* ScZr$_2$Ru$_4$Ga (R-3m, no. 166): DFT (r2SCAN) phonon energy below which half of the resistivity at 77 K lies 17 meV
* HoCd$_3$ (Cmcm, no. 63): DFT (r2SCAN) phonon energy below which half of the resistivity at 77 K lies 8.7 meV
* BaPtSn$_3$ (I4mm, no. 107): DFT (r2SCAN) phonon energy below which half of the resistivity at 77 K lies 9.6 meV
* LaMg$_2$ (P6$_3$/mmc, no. 194): DFT (r2SCAN) phonon energy below which half of the resistivity at 77 K lies 6.6 meV
* TiTaB$_2$ (Amm2, no. 38): PBEsol + spin-orbit coupling phonon energy below which half of the resistivity at 77 K lies 20 meV
* NiCu7 (Fm-3m): DFT (r2SCAN) phonon energy below which half of the resistivity at 77 K lies 18 meV
* HfTiB$_4$ (P6/mmm, no. 191): DFT (r2SCAN) phonon energy below which half of the resistivity at 77 K lies 21 meV
* HoPtSi (Pnma, no. 62): DFT (r2SCAN) phonon energy below which half of the resistivity at 77 K lies 11 meV
* Mg$_2$PtAg (Fm-3m, no. 225): DFT (r2SCAN) phonon energy below which half of the resistivity at 77 K lies 8.7 meV
* Y$_3$Ag$_4$Ge$_4$ (Immm, no. 71): DFT (r2SCAN) phonon energy below which half of the resistivity at 77 K lies 11 meV
* titanium monoxide (P-62m, no. 189): DFT (r2SCAN) phonon energy below which half of the resistivity at 77 K lies 20 meV
* Er$_3$Cu$_4$Si$_4$ (Immm, no. 71): DFT (r2SCAN) phonon energy below which half of the resistivity at 77 K lies 13 meV
* Y2CuAuAl6 (P4mm): PBEsol + spin-orbit coupling phonon energy below which half of the resistivity at 77 K lies 11 meV
* PdBi (P6$_3$/mmc, no. 194): PBEsol + spin-orbit coupling phonon energy below which half of the resistivity at 77 K lies 7.9 meV
* NbS (P-6m2): DFT (r2SCAN) phonon energy below which half of the resistivity at 77 K lies 18 meV
* Y4Rh7Sn6 (Im-3m): PBEsol + spin-orbit coupling phonon energy below which half of the resistivity at 77 K lies 12 meV